Calculated properties

[Ag(C2H8N2)(H2O)2]+ (solvent: water) (roughly tetrahedral, singlet, ligand bound by 2 amine N; ligand, in any protonation state: ethylenediamine) was studied in ωB97M-V/SMD//B3LYP-D4 with no outer waters, where its IAO-derived charge on the silver atom equals 0.71 e, its intrinsic atomic orbital charge on the ethylenediamine ligand equals 0.19 e, its mean q_IAO per H₂O ligand equals 0.05 e and its highest IAO charge on any H atom equals 0.427 e. aqueous-phase [AgCl(H2O)2] (distorted T-shaped, singlet) was studied in ωB97M-V/SMD//B3LYP-D4 with no outer waters, where its IAO-derived charge on the silver atom equals 0.68 e, its q_IAO(Cl ligand) equals -0.79 e, its mean q_IAO per H₂O ligand equals 0.05 e and its highest IAO charge on any H atom equals 0.433 e. Within ωB97M-V/SMD//B3LYP-D4 with no outer waters, aqueous [Ag(C3H4N2)(H2O)3]⁺ (roughly tetrahedral, singlet, ligand bound by 1 ring N, protonated at ring N; ligand, in any protonation state: pyrazole) is found to have an IAO-derived charge on the silver atom of 0.73 e, an intrinsic atomic orbital charge on the pyrazole ligand of 0.13 e, a mean q_IAO per H₂O ligand of 0.05 e and a highest IAO charge on any H atom of 0.423 e. Within ωB97M-V/SMD//B3LYP-D4 with no outer waters, [Ag(C6H5N3)(H2O)3]+ (solvent: water) (roughly tetrahedral, singlet, ligand bound by 1 ring N, protonated at ring N; ligand, in any protonation state: benzotriazole) (remark: a structure keeps a stray imaginary mode) is found to have an IAO-derived charge on the silver atom of 0.76 e, an intrinsic atomic orbital charge on the benzotriazole ligand of 0.16 e, a mean q_IAO per H₂O ligand of 0.03 e and a highest IAO charge on any H atom of 0.428 e. Within ωB97M-V/SMD//B3LYP-D4 with no outer waters, aqueous-phase [Ag(NO3)(H2O)3] (distorted tetrahedral, singlet, ligand bound by 1 O; ligand, in any protonation state: nitrate) is found to have an IAO-derived charge on the silver atom of 0.77 e, a net charge on the NO3 ligand from IAO population analysis of -0.89 e, a mean q_IAO per H₂O ligand of 0.04 e and a highest IAO charge on any H atom of 0.426 e.